| formula | space group | case | theory | remark | result |
|---|---|---|---|---|---|
| (100)-oriented Pt2IrMo3 surface | #10 | 14.6 Å thick film | PBEsol | - | surface energy γ 2.70 J/m2 |
| (010)-oriented Cd5SSeTe3 surface | #8 | 6.7 Å thick film | HISS | - | electron affinity (EA) 3.58 eV |
| PtCo2Fe13 | #123 | - | r²SCAN | - | formation energy -0.13 eV/atom |
| LaAl3O6 | C2/c | - | HSE06 | - | smallest interatomic separation 1.715 angstrom |
| (010)-oriented Nb2Hf2CN2 surface | #44 | 4.5 Å thick film | r²SCAN | - | electronic DOS in a window of about ±0.2 eV centered on the Fermi energy 0.538 states/eV per atom |
| (100)-oriented Ag4Pd2Ba surface | #139 | 10.5 Å thick film | PBEsol | - | surface energy γ 0.91 J/m2 |
| HgRb2O2 | #139 | Ga-for-Hg substitution, 1 in every 9 substituted | PBEsol+D3(BJ) | - | total spin magnetic moment of the cell 1 μB; maximum site-projected spin moment 0.272 μB |
| PtNbSi | #62 | Fe-for-Pt substitution, 1 in every 8 substituted | TM | doubtful: it includes the strain energy of another functional's geometry | energy of substitution 0.35 eV |